Relaxed structures from a DFT study of SiH3Br adsorbed on Mo/Si-terminated tetragonal MoSi2(110)

They can include metastable forms and reference structures, such as a clean host or a free molecule. Learned potentials proposed many of the starting structures, and made any amorphous part.

A slab (BrH3Mo28Si57), relaxed in rev-vdW-DF2 with the first 42 atoms held:
89
Lattice="12.0174 0 0 -6.0044 10.4182 0 0 0 22.5" pbc="T T F"
Si 10.746 0.245 6
Mo 8.155 0.744 6
Si 5.564 1.243 6
Si 3.021 1.733 6
Mo 0.43 2.232 6
Si 9.857 2.732 6
Si 7.314 3.222 6
Mo 4.723 3.721 6
Si 2.132 4.22 6
Si -0.411 4.71 6
Mo -3.002 5.209 6
Si 6.424 5.708 6
Si 3.881 6.198 6
Mo 1.29 6.697 6
Si -1.301 7.197 6
Si -3.844 7.686 6
Mo 5.583 8.186 6
Si 2.992 8.685 6
Si 0.449 9.175 6
Mo -2.142 9.674 6
Si -4.733 10.173 6
Mo 0 0 8.274
Si 9.426 0.499 8.274
Si 6.884 0.989 8.274
Mo 4.293 1.488 8.274
Si 1.702 1.988 8.274
Si -0.841 2.477 8.274
Mo 8.585 2.977 8.274
Si 5.994 3.476 8.274
Si 3.451 3.966 8.274
Mo 0.86 4.465 8.274
Si -1.731 4.964 8.274
Si 7.744 5.454 8.274
Mo 5.153 5.953 8.274
Si 2.562 6.452 8.274
Si 0.019 6.942 8.274
Mo -2.572 7.441 8.274
Si 6.854 7.941 8.274
Si 4.312 8.431 8.274
Mo 1.721 8.93 8.274
Si -0.871 9.429 8.274
Si -3.413 9.919 8.274
Mo 8.155 0.744 10.525
Si 3.01 1.737 10.537
Mo 0.418 2.23 10.515
Mo 4.714 3.697 10.547
Mo 9.015 5.205 10.509
Mo 1.294 6.7 10.507
Mo 5.587 8.2 10.529
Mo -2.129 9.69 10.534
Si 10.738 0.248 10.576
Si 5.568 1.235 10.565
Si 9.854 2.733 10.572
Si 7.314 3.219 10.568
Si 2.132 4.227 10.57
Si -0.414 4.715 10.56
Si 6.423 5.705 10.564
Si 3.884 6.201 10.567
Si -1.296 7.192 10.561
Si -3.84 7.682 10.564
Si 2.999 8.682 10.574
Si 0.454 9.172 10.577
Si -4.736 10.178 10.569
Mo 8.571 2.973 12.721
Mo 0.855 4.474 12.71
Mo 5.156 5.951 12.715
Mo -2.563 7.429 12.712
Mo 1.733 8.925 12.724
Mo 0.056 0.016 12.766
Si 9.424 0.491 12.842
Si 6.92 0.976 12.835
Mo 4.248 1.46 12.842
Si 1.682 2.048 12.766
Si -0.828 2.5 12.828
Si 5.979 3.494 12.829
Si -1.755 4.944 12.821
Si 7.776 5.457 12.816
Si 2.544 6.46 12.82
Si 0.047 6.947 12.809
Si 6.83 7.905 12.822
Si -3.39 9.854 12.782
Si 3.471 3.999 12.87
Si 4.365 8.439 12.858
Si -0.874 9.393 12.857
H 4.891 1.65 14.522
Si 3.345 1.092 15.163
Br 0.907 0.171 15.354
H 3.031 2.272 16.031
H 3.879 0.015 16.051

A slab (BrH3Mo28Si57), relaxed in rev-vdW-DF2 with the first 42 atoms held:
89
Lattice="12.0174 0 0 -6.0044 10.4182 0 0 0 22.5" pbc="T T F"
Si 10.746 0.245 6
Mo 8.155 0.744 6
Si 5.564 1.243 6
Si 3.021 1.733 6
Mo 0.43 2.232 6
Si 9.857 2.732 6
Si 7.314 3.222 6
Mo 4.723 3.721 6
Si 2.132 4.22 6
Si -0.411 4.71 6
Mo -3.002 5.209 6
Si 6.424 5.708 6
Si 3.881 6.198 6
Mo 1.29 6.697 6
Si -1.301 7.197 6
Si -3.844 7.686 6
Mo 5.583 8.186 6
Si 2.992 8.685 6
Si 0.449 9.175 6
Mo -2.142 9.674 6
Si -4.733 10.173 6
Mo 0 0 8.274
Si 9.426 0.499 8.274
Si 6.884 0.989 8.274
Mo 4.293 1.488 8.274
Si 1.702 1.988 8.274
Si -0.841 2.477 8.274
Mo 8.585 2.977 8.274
Si 5.994 3.476 8.274
Si 3.451 3.966 8.274
Mo 0.86 4.465 8.274
Si -1.731 4.964 8.274
Si 7.744 5.454 8.274
Mo 5.153 5.953 8.274
Si 2.562 6.452 8.274
Si 0.019 6.942 8.274
Mo -2.572 7.441 8.274
Si 6.854 7.941 8.274
Si 4.312 8.431 8.274
Mo 1.721 8.93 8.274
Si -0.871 9.429 8.274
Si -3.413 9.919 8.274
Mo 8.159 0.766 10.546
Mo 0.429 2.235 10.522
Si 7.302 3.222 10.537
Mo 4.715 3.725 10.514
Mo 9.021 5.191 10.533
Mo 1.293 6.696 10.515
Mo 5.581 8.174 10.528
Mo -2.141 9.674 10.508
Si 10.746 0.244 10.567
Si 5.565 1.237 10.569
Si 3.017 1.73 10.561
Si 9.863 2.738 10.565
Si 2.133 4.22 10.567
Si -0.409 4.713 10.575
Si 6.42 5.705 10.57
Si 3.874 6.197 10.573
Si -1.294 7.201 10.566
Si -3.84 7.69 10.565
Si 2.996 8.683 10.576
Si 0.452 9.172 10.57
Si -4.734 10.175 10.566
Mo 12.006 0.008 12.715
Mo 4.29 1.48 12.706
Mo 0.868 4.463 12.716
Mo -2.562 7.457 12.714
Mo 1.727 8.922 12.721
Si 9.408 0.479 12.836
Si 1.691 1.997 12.831
Si -0.81 2.481 12.828
Mo 8.555 3.018 12.839
Si 5.953 3.425 12.77
Si 3.463 3.934 12.83
Si 7.792 5.508 12.79
Mo 5.196 5.921 12.766
Si 2.553 6.447 12.83
Si 0.061 6.934 12.832
Si 6.843 7.985 12.819
Si -0.889 9.438 12.817
Si -3.398 9.918 12.811
Si 6.896 0.948 12.864
Si -1.724 5.007 12.856
Si 4.352 8.4 12.853
H 9.087 2.602 14.517
Si 7.851 3.687 15.161
Br 5.933 5.46 15.353
H 7.114 2.71 16.025
H 8.747 4.484 16.053

A slab (BrH3Mo28Si57), relaxed in rev-vdW-DF2 with the first 42 atoms held:
89
Lattice="12.0174 0 0 -6.0044 10.4182 0 0 0 22.5" pbc="T T F"
Si 10.746 0.245 6
Mo 8.155 0.744 6
Si 5.564 1.243 6
Si 3.021 1.733 6
Mo 0.43 2.232 6
Si 9.857 2.732 6
Si 7.314 3.222 6
Mo 4.723 3.721 6
Si 2.132 4.22 6
Si -0.411 4.71 6
Mo -3.002 5.209 6
Si 6.424 5.708 6
Si 3.881 6.198 6
Mo 1.29 6.697 6
Si -1.301 7.197 6
Si -3.844 7.686 6
Mo 5.583 8.186 6
Si 2.992 8.685 6
Si 0.449 9.175 6
Mo -2.142 9.674 6
Si -4.733 10.173 6
Mo 0 0 8.274
Si 9.426 0.499 8.274
Si 6.884 0.989 8.274
Mo 4.293 1.488 8.274
Si 1.702 1.988 8.274
Si -0.841 2.477 8.274
Mo 8.585 2.977 8.274
Si 5.994 3.476 8.274
Si 3.451 3.966 8.274
Mo 0.86 4.465 8.274
Si -1.731 4.964 8.274
Si 7.744 5.454 8.274
Mo 5.153 5.953 8.274
Si 2.562 6.452 8.274
Si 0.019 6.942 8.274
Mo -2.572 7.441 8.274
Si 6.854 7.941 8.274
Si 4.312 8.431 8.274
Mo 1.721 8.93 8.274
Si -0.871 9.429 8.274
Si -3.413 9.919 8.274
Si 10.732 0.249 10.537
Mo 8.151 0.745 10.513
Mo 0.426 2.212 10.543
Mo 4.722 3.719 10.514
Mo -3 5.207 10.51
Mo 1.295 6.697 10.512
Mo 5.591 8.209 10.549
Mo -2.132 9.672 10.517
Si 5.563 1.244 10.564
Si 3.022 1.728 10.575
Si 9.854 2.733 10.572
Si 7.309 3.223 10.569
Si 2.132 4.218 10.568
Si -0.411 4.713 10.568
Si 6.424 5.71 10.564
Si 3.884 6.196 10.568
Si -1.3 7.194 10.562
Si -3.838 7.691 10.578
Si 2.992 8.684 10.573
Si 0.446 9.173 10.571
Si -4.712 10.17 10.55
Mo 4.287 1.49 12.713
Mo 8.58 2.976 12.72
Mo 0.858 4.472 12.72
Mo 5.155 5.945 12.718
Mo -2.571 7.434 12.716
Mo 1.724 8.93 12.717
Mo 11.988 0.015 12.808
Si 9.387 0.504 12.813
Si 6.893 0.985 12.815
Si 1.683 2.005 12.845
Si -0.83 2.506 12.837
Si 5.964 3.47 12.823
Si 3.476 3.966 12.821
Si -1.755 4.97 12.816
Si 7.763 5.447 12.806
Si 2.535 6.454 12.82
Si 0.036 6.948 12.804
Si 4.318 8.4 12.846
Si -0.877 9.436 12.845
Si 6.835 7.93 12.856
Si -3.359 9.906 12.97
H 11.351 0.146 14.483
H -3.426 9.893 14.746
Si -4.995 10.202 15.03
H 6.755 9.088 15.992
Br 1.364 1.604 16.351
